formula, space group, system, functional, remark, result
rhombohedral Mg₅Zn₂O₇, R3̄m, under uniaxial strain of -2.25% in the [112̄0] direction, optB88-vdW, -, hole eff. mass (directional harmonic avg.) 1.129 m₀
GeSi9, I-4, -, GFN1-xTB (tight binding), -, hole eff. mass (directional harmonic avg.) 0.280 m₀; G_Hill 45.46 GPa; E_Hill 115.2 GPa; stiffness matrix element C11 134.8 GPa; stiffness matrix element C12 52.05 GPa
monoclinic ordered AlP₀.₂As₀.₈, Cm, -, GGA-PBEsol, -, hole eff. mass (directional harmonic avg.) 0.257 m₀
monoclinic SnGe₇SSe₇, Pm, under uniaxial strain of +0.75% in the [001] direction, rVV10, -, hole eff. mass (directional harmonic avg.) 0.392 m₀
BiAsSe2Te, R3m, -, PBE+D3(BJ), -, hole eff. mass (directional harmonic avg.) 0.161 m₀; G_Hill 27.09 GPa; E_Hill 67.07 GPa; stiffness matrix element C11 91.20 GPa; stiffness matrix element C12 26.63 GPa
rhombohedral ordered Cd₀.₂Zn₀.₈S, R3m, strained +1.5% in shear between [0001] and [11̄00], GGA-PBEsol, -, hole eff. mass (directional harmonic avg.) 0.509 m₀; strain energy 0.341 meV atom⁻¹; shear stress 0.366 GPa
orthorhombic ordered Ge₀.₁₂₅Si₀.₈₇₅, Pmm2, strained +1.5% in shear between [100] and [010], GGA-PBEsol, -, hole eff. mass (directional harmonic avg.) 0.206 m₀; strain energy 0.664 meV atom⁻¹; shear stress 0.694 GPa
hexagonal GeHfO₄, P6̄m2, -, PW91, doubtful, hole eff. mass (directional harmonic avg.) 2.734 m₀
tetragonal Cs₂LiInBr₆, P4/mmm, -, GGA-PBEsol, -, hole eff. mass (directional harmonic avg.) 1.299 m₀
cubic K₂AuYCl₆, Fm3̄m, using the K₂AuSbCl₆ cell parameters, GGA-PBE, -, hole eff. mass (directional harmonic avg.) 0.858 m₀
hexagonal lithium iodide, P6₃/mmc, -, GGA-PBE, doubtful, hole eff. mass (directional harmonic avg.) 0.888 m₀
tetragonal ordered Hf₀.₇₅Zr₀.₂₅O₂, P4̄m2, "+1.6% biaxial strain parallel to (100), zero out-of-plane strain", AM05, -, hole eff. mass (directional harmonic avg.) 1.191 m₀
LuNbP2I2, Pm, +4.5% biaxial strain in the (100) plane, PBE+D3(BJ), doubtful, hole eff. mass (directional harmonic avg.) 1.487 m₀
GaAl2InO6, R3, +2.25% shear strain between [1-100] and [0001], r²SCAN, doubtful, hole eff. mass (directional harmonic avg.) 1.808 m₀
TaNbO5, P21/m, +1.2% uniaxial strain along [010], GGA-PBE, doubtful, hole eff. mass (directional harmonic avg.) 2.287 m₀
tetragonal ZnAl₂GeO₆, I4/m, -, GGA-PBEsol, -, hole eff. mass (directional harmonic avg.) 1.455 m₀